Relaxed structures from a DFT study of one impact of a neutral 15 eV Ar atom on initially bare W(110), after adding 14.2 F per nm²; incident along the normal, aimed at a point 0.1 Å from the middle of the widest gap between the top atoms, on a line that passes 1.92 Å from F 1.6 Å above the top and 1.74 Å from F 1.2 Å above the top

They can include metastable forms, forms that only their symmetry keeps from distorting, and reference structures, such as a clean host or a free molecule. Many lattices were held, and may come from another functional. Learned potentials proposed many of the starting structures, and made any amorphous part.

A slab after an impact (26 F and 130 W atoms), relaxed in r2SCAN with the first 26 atoms held:
156
Lattice="-2.8595 13.4799 0 -11.9147 -8.0879 0 0 0 24.6" pbc="T T F"
W -10.008 -4.718 2
W -12.391 -3.37 2
W -7.149 -3.37 2
W -9.532 -2.022 2
W -4.289 -2.022 2
W -11.915 -0.674 2
W -6.672 -0.674 2
W -1.43 -0.674 2
W -9.055 0.674 2
W -3.813 0.674 2
W -11.438 2.022 2
W -6.196 2.022 2
W -0.953 2.022 2
W -13.821 3.37 2
W -8.578 3.37 2
W -3.336 3.37 2
W -10.962 4.718 2
W -5.719 4.718 2
W -13.344 6.066 2
W -8.102 6.066 2
W -2.86 6.066 2
W -10.485 7.414 2
W -5.243 7.414 2
W -7.625 8.762 2
W -2.383 8.762 2
W -4.766 10.11 2
W -10.964 -2.698 4.149
W -8.103 -1.344 4.146
W -2.859 -1.344 4.14
W -12.868 1.349 4.146
W -2.385 1.353 4.144
W -12.39 4.045 4.145
W -7.148 4.044 4.149
W -1.909 4.047 4.149
W -11.912 6.743 4.146
W -6.673 6.739 4.147
W -1.43 6.739 4.148
W -9.056 8.085 4.15
W -6.196 9.436 4.139
W -3.334 10.778 4.145
W -11.44 -5.394 4.153
W -8.581 -4.044 4.15
W -5.722 -2.699 4.152
W -10.486 -0.003 4.154
W -5.244 -0.001 4.151
W -7.627 1.352 4.152
W -10.008 2.691 4.154
W -4.768 2.693 4.154
W -14.769 5.393 4.151
W -9.534 5.388 4.155
W -4.291 5.388 4.154
W -3.813 8.079 4.152
W -10 -4.721 6.391
W -12.395 -3.365 6.394
W -7.155 -3.363 6.39
W -9.524 -2.028 6.404
W -4.291 -2.032 6.386
W -11.92 -0.669 6.387
W -6.681 -0.669 6.395
W -1.432 -0.67 6.361
W -9.047 0.665 6.406
W -3.809 0.663 6.394
W -11.441 2.028 6.393
W -6.198 2.025 6.394
W -0.957 2.032 6.386
W -13.808 3.362 6.394
W -8.568 3.362 6.408
W -3.329 3.363 6.399
W -10.962 4.725 6.389
W -5.72 4.719 6.398
W -13.331 6.062 6.397
W -8.094 6.055 6.399
W -2.851 6.055 6.41
W -10.494 7.419 6.397
W -5.246 7.418 6.386
W -7.624 8.749 6.395
W -2.374 8.749 6.392
W -4.771 10.11 6.369
W -11.916 -8.072 8.583
W -11.462 -5.399 8.612
W -10.981 -2.69 8.594
W -5.744 -2.694 8.612
W -2.854 -1.378 8.611
W -10.501 0.003 8.606
W -5.258 0 8.61
W -2.381 1.34 8.63
W -10.023 2.692 8.609
W -4.777 2.683 8.628
W -9.556 5.388 8.609
W -4.315 5.381 8.616
W -9.069 8.09 8.594
W -3.844 8.082 8.607
W -3.345 10.762 8.563
W -8.571 -4.073 8.67
W -8.096 -1.372 8.68
W -12.858 1.305 8.67
W -7.61 1.32 8.688
W -12.385 4.016 8.676
W -7.137 4.008 8.679
W -1.895 4.013 8.692
W -11.898 6.718 8.683
W -6.663 6.705 8.67
W -1.424 6.713 8.676
W -6.184 9.417 8.654
W -10.036 -4.687 10.728
W -9.587 -1.982 10.75
W -4.26 -1.942 10.711
W -1.39 -0.78 10.667
W -13.879 3.344 10.694
W -8.609 3.394 10.742
W -8.124 6.093 10.729
W -2.911 6.097 10.747
W -7.668 8.78 10.708
W -2.43 8.773 10.739
W -9.103 0.699 10.757
W -3.785 0.659 10.788
W -3.368 3.365 10.763
W -13.491 6.061 10.798
W -7.022 -3.474 10.935
W -12.251 -3.446 10.927
W -6.558 -0.757 10.926
W -11.316 1.919 10.949
W -0.861 1.976 10.949
W -10.836 4.639 10.936
W -10.343 7.329 10.942
W -4.664 10.034 10.948
W -11.792 -0.765 10.954
W -6.047 1.918 10.954
W -5.614 4.607 10.953
W -5.128 7.331 10.957
F -9.491 -6.089 12.14
F -12.846 4.625 12.133
F -6.67 10.079 12.135
F -13.447 1.99 12.215
F -7.731 4.698 12.234
F -7.193 7.406 12.205
F -9.218 -3.385 12.251
F -8.726 -0.708 12.252
F -8.3 1.999 12.262
F -2.818 1.976 12.27
F -2.654 4.715 12.271
F -2.075 7.389 12.257
F -3.884 -0.656 12.418
F -11.918 -7.137 12.533
F -7.197 -4.86 12.535
F -12.53 -4.754 12.516
F -12.005 -2.171 12.528
F -6.72 -2.182 12.504
F -11.505 0.509 12.54
F -6.31 0.526 12.521
F -10.959 3.188 12.524
F -5.78 3.198 12.542
F -10.487 5.895 12.53
F -5.275 5.888 12.531
F -4.751 8.615 12.544
F -4.352 11.449 12.469
